[DFT (PBEsol)] V2LuLaO8 [I-4m2, no. 119]: double refraction (ne − no) = 0.210
[DFT (PBEsol)] Sr4H4BrCl3 [I4mm]: double refraction (ne − no) = 0.003
[DFT (PBEsol)] ordered RbI0.25Cl0.75 [Pm-3m, no. 221]: double refraction (ne − no) = 0.000
[DFT (PBEsol)] Rb2CsI3 [P-3m1, no. 164]: double refraction (ne − no) = 0.000
[DFT (PBEsol)] Pb3SrF8 [Pm-3m, no. 221]: double refraction (ne − no) = 0.000
[DFT (PBEsol)] rock-salt lead telluride [Fm-3m, no. 225]: double refraction (ne − no) = 0.000
[DFT-LDA] rock-salt MgSe [Fm-3m]: double refraction (ne − no) = 0.000